Calculations on CdSe₂ (Pbca) with G0W0@r2SCAN (with r2SCAN's spin-orbit coupling added) yield a computed lowest direct energy gap at the G0W0 level including spin–orbit interaction of 1.60 eV and a computed energy difference between the lowest direct and fundamental quasiparticle gaps (G₀W₀ including spin–orbit coupling) of 0.13 eV.

With G0W0@r2SCAN (with r2SCAN's spin-orbit coupling added), we obtain for Ba₃V₆O₁₇(O₂) (P1) a computed lowest direct energy gap at the G0W0 level including spin–orbit interaction of 4.32 eV.

Calculations on HgCd₂O₂(OH)Cl (C2/m) with G0W0@r2SCAN (with r2SCAN's spin-orbit coupling added) yield a computed lowest direct energy gap at the G0W0 level including spin–orbit interaction of 3.07 eV and a computed energy difference between the lowest direct and fundamental quasiparticle gaps (G₀W₀ including spin–orbit coupling) of 0.00 eV.

Calculations on trirutile Al₂TeO₆ with G0W0@r2SCAN (with r2SCAN's spin-orbit coupling added) yield a computed lowest direct energy gap at the G0W0 level including spin–orbit interaction of 5.36 eV and a computed energy difference between the lowest direct and fundamental quasiparticle gaps (G₀W₀ including spin–orbit coupling) of 0.00 eV.

Calculations on RbAuO2 (Cmcm) with G0W0@r2SCAN (with r2SCAN's spin-orbit coupling added) yield a computed lowest direct energy gap at the G0W0 level including spin–orbit interaction of 4.57 eV and a computed energy difference between the lowest direct and fundamental quasiparticle gaps (G₀W₀ including spin–orbit coupling) of 0.46 eV.

With G0W0@r2SCAN (with r2SCAN's spin-orbit coupling added), we obtain for Lu₃ZnPO₃F₂ (R-3m) a computed lowest direct energy gap at the G0W0 level including spin–orbit interaction of 2.29 eV and a computed energy difference between the lowest direct and fundamental quasiparticle gaps (G₀W₀ including spin–orbit coupling) of 0.00 eV.

With G0W0@r2SCAN (with r2SCAN's spin-orbit coupling added), we obtain for TlB3O5 (P212121) a computed lowest direct energy gap at the G0W0 level including spin–orbit interaction of 6.75 eV and a computed energy difference between the lowest direct and fundamental quasiparticle gaps (G₀W₀ including spin–orbit coupling) of 0.21 eV.

Calculations on Li₃Mg₂NbO₆ (Fddd) with G0W0@r2SCAN (with r2SCAN's spin-orbit coupling added) yield a computed lowest direct energy gap at the G0W0 level including spin–orbit interaction of 6.20 eV and a computed energy difference between the lowest direct and fundamental quasiparticle gaps (G₀W₀ including spin–orbit coupling) of 0.04 eV.